| Formula | Space group | measured | Method | Result |
|---|---|---|---|---|
| PaScC₂ | I4₁/amd | - | DFT (r2SCAN) | bulk modulus 160 GPa |
| Lu₂O₂Se | P6₃/mmc | - | rev-vdW-DF2 | formation energy -3.17 eV per atom |
| YNbCo₄Sn₂ | I4₁/amd | - | DFT (r2SCAN) | largest atomic moment 1.24 μB; magnetisation 0.38 T; size of the spin polarisation at Fermi level 99 %; lead of parallel spins over the best other order 100 meV per magnetic atom |
| Fe₂PtGe | I-4m2 | - | DFT (r2SCAN) | magnetic moment 1.46 μB per atom |
| BaSrFe4O8 | Cmc21 | - | DFT (r2SCAN) | density 4.67 g/cm³; energy above competing phases 13 meV/atom; cohesive energy 5.40 eV/atom |
| fluorite-type PtGa2 | Fm-3m | - | DFT (PBEsol) | magnetic moment 0.00 μB per atom |
| KCuS | Cmcm | - | r2SCAN+rVV10 | density 2.82 g/cm³; energy above competing phases 12 meV/atom; cohesive energy 3.56 eV/atom |
| CsAl(SO₄)₂ | P-3m1 | - | DFT (r2SCAN) | formation energy -2.03 eV per atom |
| EuPd₂Al | Cmcm | - | DFT (r2SCAN) | volume 20.1 Å³ per atom |
| Rb₃Au₆Hg | Cmmm | - | DFT (r2SCAN) | magnetic moment 0.00 μB per atom |
| Mn₂NBr | P4/mmm | - | r2SCAN+rVV10 | magnetic moment 0.00 μB per atom |
| CaFe₂PN₄ | I-42m | - | DFT (r2SCAN) | largest atomic moment 3.30 μB; magnetisation 0.00 T; size of the spin polarisation at Fermi level 0.0 %; lead of parallel spins over the best other order -223 meV per magnetic atom |
| MnTe | P-3m1 | MnTe (P63/mmc): cohesive energy 585 kJ/mol (heats of formation); MnTe (hexagonal, P63/mmc): density 6 g/cm³ (298 K) | r2SCAN+rVV10 | density 5.06 g/cm³; cohesive energy 3.53 eV/atom |
| EuO(OH) | Pmn2₁ | - | r2SCAN+rVV10 | magnetic moment 1.50 μB per atom |
| BaMn₂OS₂ | P4/mmm | - | r2SCAN+rVV10 | volume 18.9 Å³ per atom |
| RbCrCl₃ | C2/c | - | r2SCAN+rVV10 | magnetic moment 0.00 μB per atom |
| HoInH | P4/mmm | - | DFT (r2SCAN) | formation energy -0.34 eV per atom |
| ScCuPb | Pnma | - | DFT (r2SCAN) | shear modulus 35 GPa; Young's modulus 93 GPa |
| KScSe₂ | P-3m1 | - | r2SCAN+rVV10 | formation energy -1.86 eV per atom |
| Ti₃CuO | Cmcm | - | DFT (r2SCAN) | density 5.71 g/cm³; energy above competing phases 25 meV/atom; cohesive energy 5.41 eV/atom; states at Fermi level 0.74 per eV per atom |
| CsNiTe3 | P63/mmc | - | r2SCAN+rVV10 | density 5.61 g/cm³; cohesive energy 3.09 eV/atom; states at Fermi level 0.213 per eV per atom |
| LiSc₂NbO₆ | Pmn2₁ | - | hybrid DFT (HSE06) | theoretical band gap 4.97 eV |
| Fe₂Co₄GaSi | R-3m | - | DFT (r2SCAN) | magnetic moment 1.38 μB per atom |
| MnNi6AlH2 | Fm-3m | - | DFT (r2SCAN) | density 7.80 g/cm³; energy above competing phases 23 meV/atom; cohesive energy 4.20 eV/atom; states at Fermi level 0.62 per eV per atom |